[PBEsol + Landauer transport] Al at the Σ3 (112)[1-10] symmetric tilt grain boundary in fcc Cu, substituting for Cu, 6.39 solute atoms per nm² (remark: the same calculation in r2SCAN missed its lab check on pure metals' clean boundaries; may not be converged): change in specific resistance relative to the clean grain boundary = 0.153 fΩ m², resistance-area product = 0.257 fΩ m², mean reflection coefficient for electrons = 22.5 %, Landauer conductance per unit cross-sectional area = 0.8750 ×10¹⁵ S/m²
[r2SCAN+rVV10] polar Pca2_1 Hf0.5Zr0.5O2(111) slab between the (0001) faces of two ruthenium electrodes shorted together, 6 cation planes thick, ordered alloy, hcp Ru strained to fit the film, abrupt single-domain model, polarization counted from cubic fluorite, with Al in place of all the outermost cations and 1/2 O removed for each outermost cation at its top interface, polarized away from the top interface, at the interface that the polarization points toward (remark: not checked against measurements): N_contacts/A for O(film)–Ru(electrode) = 6.6 per nm², closest O(film)···Ru(electrode) contact = 2.04 Å, mean contact distance d(O_film–Ru_electrode) = 2.09 Å, N_contacts/A for Zr(film)–Ru(electrode) = 17.7 per nm², closest Zr(film)···Ru(electrode) contact = 2.95 Å, mean contact distance d(Zr_film–Ru_electrode) = 3.40 Å
[r2SCAN+rVV10] perovskite BaTiO3 with 1 Ba substituting for Ti and 1 O vacancy per 8 formula units, stress-free Cm structure, most stable atomic arrangement found (remark: not checked against measurements): mean distance between barium and its coordinating neighbours = 2.818 Å, smallest nearest-neighbor distance around Ba = 2.533 Å, Ba effective coordination number = 9.3, maximum Ba displacement from the ideal position = 0.53 Å, mean distance between titanium and its coordinating neighbours = 1.879 Å, smallest nearest-neighbor distance around Ti = 1.709 Å
[r²SCAN] a-InGaZnO4, In atom (bonded to 6 O; 2.91 Å from the defect) at interstitial H (charge -1; as a hydroxyl; nearest metals Ga at 2.5 Å, In at 2.7 Å, In at 2.9 Å, In at 2.9 Å and Zn at 3.0 Å) (remark: such values missed their lab check, which had only other elements; a learned potential made the glass; it may ionize in a larger cell; metals trap two of the electrons, and in HSE06 such forms are almost never as stable as charge +1; includes a lasting rearrangement of the glass): ¹¹⁵In NMR quadrupolar coupling parameter C_Q = 305 MHz, EFG tensor asymmetry = 0.66
[r²SCAN] a-Ga2O3, O atom (neighbours Ga at 1.90 Å (which has 5 O), Ga at 1.91 Å (5 O), Ga at 1.92 Å (4 O), Ga at 2.35 Å (6 O); 2.89 Å from the defect) at an O vacancy (charge +1; the missing O was bonded to 3 Ga; nearest metals Ga at 1.7 Å, Ga at 1.9 Å, Ga at 2.0 Å, Ga at 3.1 Å and Ga at 3.4 Å) (remark: a learned potential made the glass; this form is never the stable one in HSE06): s-projected atomic spin population (PAW sphere) = 0.005 electrons, p-projected spin density integrated over the atomic PAW sphere = 0.048 electrons
[PBEsol ΔSCF on r2SCAN+rVV10 geometries] Si3N4(0001) (β phase, OH: 6.0 nm⁻², NH: 6.0 nm⁻²), surface N atom (bonded to 2 Si, and to F of the adsorbate; accepting an H bond from O; 1.4 Å below the adsorbate-free surface's top heavy atom) beside reacted F2 (split into HF (with H from the slab, with no bond to the surface) and F (on N)), θ = 0.67 nm⁻² (remark: its lab check passed, but had no case like this; the surface is metastable, as it has a lower form; other products may be lower; less sure, as electrons probably drifted into a level that the hole pulls down): EB(N 1s) (adsorbate-free surface E_vac = 0, calibrated to one experimental line) = 405.28 eV, N 1s CLS relative to the substrate component = 2.37 eV
[PBEsol ΔSCF on r2SCAN+rVV10 geometries] amorphous SiO2 with 4.1 OH groups/nm², Al atom (bonded to H and 2 C, and to O of the surface) of intact adsorbed AlHMe2, θ = 0.69 nm⁻² (remark: its lab check passed, but had no case like this; one small patch, and a learned potential made the glass; the surface is metastable, as it has a lower form; its calibration, in a metal, may not carry over; at best metastable, as a reacted form is lower): EB(Al 2p3/2) (adsorbate-free surface E_vac = 0, calibrated to one experimental line) = 78.09 eV
[scalar-relativistic CCSD(T)] B–Sr pair (neutral atoms, isolated), state: lowest found, energy reference: free atoms (remark: not checked against measurements): interaction energy at a separation of 1.5 Å = 6.873 eV, interaction energy at a separation of 1.6 Å = 5.012 eV, interaction energy at a separation of 1.8 Å = 2.557 eV, interaction energy at a separation of 2 Å = 0.786 eV, interaction energy at a separation of 2.2 Å = -0.109 eV
[rev-vdW-DF2] the reaction (Cp)* → cyclo[CCHCHCHCH]* + H* on Si-terminated IrSi(011) (axes b < a < c) (remark: not checked against measurements): ΔE_rxn (species adsorbed separately) = 0.30 eV
[scalar-relativistic ωB97M-V] an isolated pair of neutral C and Na atoms, lowest electronic state found, relative to the separate atoms (remark: not checked against measurements): interaction energy at a separation of 1.3 Å = 6.345 eV, interaction energy at a separation of 1.4 Å = 4.272 eV, interaction energy at a separation of 1.5 Å = 2.258 eV, interaction energy at a separation of 1.6 Å = 0.729 eV, interaction energy at a separation of 1.8 Å = -1.055 eV, interaction energy at a separation of 2 Å = -1.795 eV
[HSE06] α-alumina, iron dopant on an aluminum site, energetically preferred configuration in each charge state (remark: not checked against measurements): Ω_rel for q = +1 with EF at the valence-band maximum = 0.5 Å3, relaxation volume in charge state +1 with the Fermi level at the conduction band minimum = 8.7 Å3
[r2SCAN ΔSCF on HSE06 geometries] Al2O3/4H-SiC(0001), Si atom (bonded to 4 C at 1.86 to 1.95 Å; 1.5 Å into the 4H-SiC from the interface at the C face (000-1) of 4H-SiC) in a stack (remark: atoms' shifts narrowly missed their lab check; one small model of the interface; the frozen core made Si's shifts 12% too large in test molecules): silicon 2p binding energy minus its average over the interior of the 4H-SiC = -0.12 eV
[LDA] polar orthorhombic (Pca21) HfO2 with La on 6.25% of the cation sites and compensating vacancies on 1.56% of the O sites, (111) film at -3% biaxial strain, one quasi-random Hf30La2O63 cell, single domain, axis 1 the long one and 3 along the polarization as counted from fluorite (remark: not checked against measurements): elastic stiffness coefficient c11 (Voigt notation) = 429 GPa, elastic stiffness coefficient c22 (Voigt notation) = 392 GPa, elastic stiffness coefficient c33 (Voigt notation) = 392 GPa, elastic stiffness coefficient c23 (Voigt notation) = 142 GPa, elastic stiffness coefficient c13 (Voigt notation) = 159 GPa, elastic stiffness coefficient c12 (Voigt notation) = 185 GPa
[r²SCAN] Ir3Ta (space group Pm-3m), antiphase boundary on (111), with a shift of 1/2[1-10] (remark: rough): expansion normal to the fault plane = 0.04 Å
[harmonic transition-state theory on r2SCAN+rVV10//rev-vdW-DF2] surface reaction NHNH_ads → NHN_ads + H_ads on single-crystal Ir(111) (remark: the same calculation in rev-vdW-DF2 missed its lab check on barriers): base-10 logarithm of the forward reaction rate constant in s⁻¹ at 200 °C = 5.1, base-10 logarithm of the forward reaction rate constant in s⁻¹ at 300 °C = 6.5, base-10 logarithm of the forward reaction rate constant in s⁻¹ at 400 °C = 7.5, log10 of the reverse rate constant in s⁻¹ at 300 °C, per site at unit coverages = 4.2, log10 of the reaction probability per incident gas molecule at 300 °C = 0.0
[DD-r2SCAN] wurtzite AlN (space group P63mc), Si on Al's site next to a vacancy of N, in its lowest form at each charge (remark: not checked against measurements): minimum eigenvalue of the elastic dipole tensor P(q = +1), electron chemical potential at the VBM (positive for a defect that expands the host) = -10.5 eV, intermediate principal value of the elastic dipole tensor (positive = expansive) for charge state +1, Fermi level at the VBM = -4.4 eV, most positive principal value of the elastic dipole tensor for charge state +1, Fermi level pinned at the VBM (positive for an expansive defect) = 4.0 eV
[CCSD(T)//ωB97X-D3(BJ)] gas-phase reaction e + GaHF2 → GaF2 + H⁺ + 2e (remark: not checked against measurements): thermochemical onset at 0 K = 17.06 eV
[transition-state theory on PBE0-D3(BJ)] gas-phase reaction Zn(NiPr2)2 → Zn(NHiPr)(NiPr2) + propene (remark: not checked against measurements): log10 of the high-pressure-limit unimolecular rate constant k∞ in s⁻¹ at 200 °C = -14.3, log10 of the high-pressure-limit unimolecular rate constant k∞ in s⁻¹ at 300 °C = -9.4, log10 of the high-pressure-limit unimolecular rate constant k∞ in s⁻¹ at 400 °C = -5.9
[PBEsol ΔSCF on r2SCAN+rVV10 geometries] ZrO2(-111) (monoclinic, hydroxylated, bridging OH at 4.5 nm⁻²), surface Zr atom (bonded to 6 O, and to S of the adsorbate; 1.7 Å below the adsorbate-free surface's top heavy atom) beside reacted EtSH (split into C2H5S (on Zr) and H (on O)), θ = 0.75 nm⁻² (remark: its lab check passed, but had no case like this; other products may be lower; less sure for a transition metal in a compound): Zr 3d5/2 CLS relative to the substrate component = -0.20 eV
[r2SCAN-D4//ωB97X-D3(BJ)] the gas-phase dissociative ionization e⁻ + WO2Cl → WO2 + Cl⁺ + 2 e⁻ (remark: not checked against measurements): thermochemical onset at 0 K = 18.00 eV
[r²SCAN] amorphous In-Ga-Zn oxide (In:Ga:Zn = 2:1:1), O vacancy (charge +1; the missing O was bonded to 4 In; nearest metals In at 1.9 Å, In at 2.3 Å, In at 2.5 Å, In at 2.7 Å and In at 3.6 Å) (remark: not checked against measurements; a learned potential made the glass; this form is never the stable one in HSE06): root-mean-square width of the entire electron spin resonance spectrum arising from indium, gallium and hydrogen hyperfine interactions = 242.4 mT, square root of the second central moment of the full EPR spectrum due to In, Ga and H hyperfine interactions without the nucleus contributing most = 39.2 mT, spin delocalization (participation ratio, fraction of the ~170-atom cell) = 0.057
[r2SCAN-D4//ωB97X-D3(BJ)] the gas-phase oxidative addition Co(CO)2(NO) + HCl → CoHCl(CO)2(NO) (remark: the same calculation in ωB97M-V missed its lab check on activation energies; spin-contaminated): enthalpic barrier at 298 K from infinitely separated reactants along the singlet reaction path = -19.6 kJ mol⁻¹
[ωB97X-D3(BJ)] gaseous In(OH)⁻, doublet, anion of: hydroxoindium (remark: more diffuse functions might bind the anion more): ZPVE = 0.307 eV
[DD-r2SCAN] diamond cubic silicon (space group Fd-3m), thallium substitutional, N↑ − N↓ equivalent to 1 μB at q = 0 and 0 μB at q = -1 (remark: such values missed their lab check): effective mode energy in charge state 0, one-dimensional 0/-1 configuration coordinate = 17 meV, structural relaxation energy of the q = -1 state from the atomic positions of the q = 0 state = 0.13 eV, HR factor, q = -1, starting at the q = 0 geometry = 5.9, effective mode energy in charge state -1, one-dimensional 0/-1 configuration coordinate = 21 meV, spectral width of the emission at T = 0 K (e⁻ capture, initial q = 0) = 0.13 eV